Calculated properties

Task: estimate the mBJ result for Rb2PtC2 in P-3m1.
Answer: calculated lowest direct bandgap 1.588 eV

Task: estimate the DFT (PBEsol) result for beta-Cu2BaS2 (+1.5% isotropic strain within the (001) plane) (remark: doubtful).
Answer: mean in-plane stress (negative in compression) 1.829 GPa